DFT results

crystal; symmetry; system; functional; formation energy E_f [eV]
ZrHf₃O₈; I4̄2m; neutral oxygen monovacancy (next to 1 Hf and 1 Zr), 24-atom cell, from the pure elements; MACE-MPA-0+D3(BJ) (machine-learned potential); 5.9